| crystal | symmetry | theory | remark | B0 [GPa] |
|---|---|---|---|---|
| monoclinic Fr2Au6SeS3 | Cm | GGA-PBEsol | - | 12 |
| monoclinic Sc2AlN3 | P21/m | PET-OMAD-S (machine-learned potential) | - | 215 |
| monoclinic TlSbBr6 | C2/m | PET-MAD-S 1.6 (machine-learned potential) | doubtful: it relaxed to a cell whose proportions differ from the given one's by over 8% | 9 |
| loellingite iron diarsenide | - | r²SCAN | - | 152 |
| SnPb2ZnSeTe3 | Pm | GGA-PBEsol | - | 33 |
| rhombohedral Ba3Bi4O9 | R32 | MACE-MPA-0 (machine-learned potential) | - | 29 |
| monoclinic Ga2SeTeS | Cc | PET-OMat-S (machine-learned potential) | - | 25 |
| monoclinic WOBr2I2 | C2/m | rVV10 | - | 31 |